When a surface Si atom (bonded to 3 Si and 4 Ti, and to Ru of the adsorbate; 0.7 Å below the adsorbate-free surface's top heavy atom) beside intact adsorbed RuO4 on pristine C54 TiSi2(001) (surface concentration Γ = 0.64 nm⁻²) is calculated with r2SCAN ΔSCF on r2SCAN+rVV10 geometries (remark: its lab check passed, but had no case like this; the thin slab distorts; the surface is metastable, as it has a lower form; partly dissociated, with a bond stretched by over 18%; at best metastable, as a reacted form is lower; a bond of the surface opens), the Si 2p3/2 BE (vs. EF, one-point calibration to experiment) is 98.91 eV, the silicon 2p3/2 core-electron binding energy shift (ΔCEBE) from the same level in the substrate is -0.06 eV, the Si 2p3/2 CLS in the initial-state approximation, relative to the substrate peak is -0.19 eV and the final-state (screening) contribution to the Si 2p3/2 binding energy shift from the substrate line is 0.13 eV.
We ran r2SCAN ΔSCF on r2SCAN+rVV10 geometries on a Si atom (in C3H9Si; bonded to 3 C, and to O of the surface) of reacted SiHMe3 (split into C3H9Si (on O) and H (on Mo)) on p(2×1)-O/Mo(110) (0.5 ML, threefold hollow) (surface concentration Γ = 0.89 nm⁻²) (remark: its lab check passed, but had no case like this; other products may be lower) and found that its Si 2p3/2 BE (vs. EF, one-point calibration to experiment) is 100.92 eV.
We ran r2SCAN ΔSCF on r2SCAN+rVV10 geometries on a surface Si atom (bonded to H and 2 Si, and to C of the adsorbate; 1.4 Å below the adsorbate-free surface's top heavy atom) beside reacted acetylacetone (enol) (inserted into a surface Si-Si bond) on OH- and H-passivated Si(100)-2×1 (one of each per dimer, OH lining one side of the row and H the other) (surface concentration Γ = 0.85 nm⁻²) (remark: other products may be lower) and found that its silicon 2p3/2 ionisation energy referred to the adsorbate-free surface's vacuum level after calibration against a single measured line is 104.02 eV, its silicon 2p3/2 core-electron binding energy shift (ΔCEBE) from the same level in the substrate is 0.45 eV, its Si 2p3/2 CLS in the initial-state approximation, relative to the substrate peak is 0.03 eV and its final-state (screening) contribution to the Si 2p3/2 binding energy shift from the substrate line is 0.42 eV.
We ran r2SCAN ΔSCF on r2SCAN+rVV10 geometries on a Si atom (bonded to 2 H and 2 N, and to 2 Ni of the surface) of intact adsorbed SiH2(NMe2)2 on clean NiAl(110) slab (surface concentration Γ = 1.08 nm⁻²) (remark: its lab check passed, but had no case like this) and found that its Si 2p3/2 BE (vs. EF, one-point calibration to experiment) is 100.97 eV.
We ran RPBE ΔSCF on r2SCAN+rVV10 geometries on a surface Si atom (bonded to 3 Co and 2 Si, and to Cl and W of the adsorbate; 0.1 Å above the adsorbate-free surface's top heavy atom) beside reacted WCl5 (split into Cl2W (on Co and Si), 2 × Cl (on Si) and Cl (on Co and Si)) on adsorbate-free (111) surface of CoSi2 with Si/Co/Si as its top three atomic layers (surface concentration Γ = 0.91 nm⁻²) (remark: its lab check passed, but had no case like this; other products may be lower) and found that its Si 2p3/2 BE (vs. EF, one-point calibration to experiment) is 99.68 eV and its silicon 2p3/2 core-electron binding energy shift (ΔCEBE) from the same level in the substrate is 0.19 eV.
When a Si atom (bonded to 2 F, and to N of the surface) of intact adsorbed SiF2 on (0001)-oriented β-Si3N4 with surface concentrations of 6.0 × 10¹⁴ NH2/cm² and 6.0 × 10¹⁴ NH/cm² (surface concentration Γ = 0.67 nm⁻²) is calculated with PBEsol ΔSCF on r2SCAN+rVV10 geometries (remark: its lab check passed, but had no case like this; at best metastable, as a reacted form is lower), the silicon 2p3/2 ionisation energy referred to the adsorbate-free surface's vacuum level after calibration against a single measured line is 105.35 eV and the silicon 2p3/2 core-electron binding energy shift (ΔCEBE) from the same level in the substrate is 0.80 eV.
When a surface Si atom (bonded to O and 2 C, and to F of the adsorbate; 1.4 Å below the adsorbate-free surface's top heavy atom; one of 2 alike) beside reacted ClF3 (split into CH3Cl (with CH3 from the slab, with no bond to the surface), CH3F (with CH3 from the slab, with no bond to the surface) and 2 × F (on Si)) on α-cristobalite SiO2(101) with 2.4 OSiMe3 and 2.4 OH per nm² (coverage 0.61 per nm²) is calculated with PBEsol ΔSCF on r2SCAN+rVV10 geometries (remark: its lab check passed, but had no case like this; one of several forms of this termination; other products may be lower), the silicon 2p3/2 ionisation energy referred to the adsorbate-free surface's vacuum level after calibration against a single measured line is 106.71 eV and the silicon 2p3/2 core-electron binding energy shift (ΔCEBE) from the same level in the substrate is -0.87 eV.
We ran r2SCAN ΔSCF on r2SCAN+rVV10 geometries on a Si atom (bonded to N and 3 C) of intact adsorbed trimethyl(pyrrolidino)silane on OH-terminated m-HfO2(-111) (terminal OH: 2.3 nm⁻², bridging OH: 2.3 nm⁻²) (surface concentration Γ = 0.76 nm⁻²) (remark: its lab check passed, but had no case like this) and found that its silicon 2p3/2 ionisation energy referred to the adsorbate-free surface's vacuum level after calibration against a single measured line is 105.91 eV.
We ran r2SCAN ΔSCF on r2SCAN+rVV10 geometries on a Si atom (in SiH; bonded to H, and to O and 2 Ru of the surface) of reacted SiH3 (split into SiH2 (on O and Ru) and H (on Ru)) on Ru(0001) with a quarter monolayer of atomic oxygen adsorbed at hcp hollows in a (2×2) arrangement (surface concentration Γ = 0.99 nm⁻²) (remark: its lab check passed, but had no case like this; other products may be lower) and found that its Si 2p3/2 BE (vs. EF, one-point calibration to experiment) is 99.73 eV.
We ran RPBE ΔSCF on r2SCAN+rVV10 geometries on a surface Si atom (bonded to 4 Ni and Si, and to I of the adsorbate; 0.1 Å above the adsorbate-free surface's top heavy atom) beside reacted HI (split into I (on Si) and H (on Si)) on clean NiSi(010) (Pnma setting, b the shortest axis) (surface concentration Γ = 0.89 nm⁻²) (remark: its lab check passed, but had no case like this; the thin slab distorts; the surface is metastable, as it has a lower form; other products may be lower) and found that its Si 2p3/2 BE (vs. EF, one-point calibration to experiment) is 99.70 eV and its silicon 2p3/2 core-electron binding energy shift (ΔCEBE) from the same level in the substrate is 0.03 eV.
We ran RPBE ΔSCF on r2SCAN+rVV10 geometries on a Si atom (bonded to 4 C) of intact adsorbed SiMe4 on clean RuAl(110) slab (surface concentration Γ = 1.00 nm⁻²) (remark: its lab check passed, but had no case like this; the hole is probably overscreened in this small cell) and found that its Si 2p3/2 BE (vs. EF, one-point calibration to experiment) is 100.33 eV.
We ran HSE06 ΔSCF on r2SCAN+rVV10 geometries on a surface Si atom (bonded to 3 C, and to Si of the adsorbate; 0.1 Å above the adsorbate-free surface's top heavy atom) beside the adsorbed product of the step Si-H* + SiMe3(NMe2) → Si-SiMe3* + HNMe2 on 4H-SiC(0001), with one H on each top Si atom (coverage 1.02 per nm²) (remark: its lab check passed, but had no case like this; the product may have lower forms) and found that its silicon 2p3/2 ionisation energy referred to the adsorbate-free surface's vacuum level after calibration against a single measured line is 105.39 eV and its silicon 2p3/2 core-electron binding energy shift (ΔCEBE) from the same level in the substrate is -0.25 eV.
When a Si atom (bonded to 3 H and N, and to O of the surface) of intact adsorbed SiH3(NiPr2) on clean MgO(100) slab (surface concentration Γ = 0.71 nm⁻²) is calculated with r2SCAN ΔSCF on r2SCAN+rVV10 geometries (remark: its lab check passed, but had no case like this), the silicon 2p3/2 ionisation energy referred to the adsorbate-free surface's vacuum level after calibration against a single measured line is 105.11 eV.
When a surface Si atom (bonded to Si and 2 Ge, and to O of the adsorbate; 0.1 Å below the adsorbate-free surface's top heavy atom) beside reacted hexafluoroacetylacetone (enol) (turned into C5H3F6O2 (with H from the slab, on Si)) on Si0.5Ge0.5(100)-(2×1), with one H on each dimer atom (coverage 0.82 per nm²) is calculated with PBEsol ΔSCF on r2SCAN+rVV10 geometries (remark: its lab check passed, but had no case like this; one random arrangement of the alloy; other products may be lower), the silicon 2p3/2 ionisation energy referred to the adsorbate-free surface's vacuum level after calibration against a single measured line is 104.96 eV and the silicon 2p3/2 core-electron binding energy shift (ΔCEBE) from the same level in the substrate is 0.88 eV.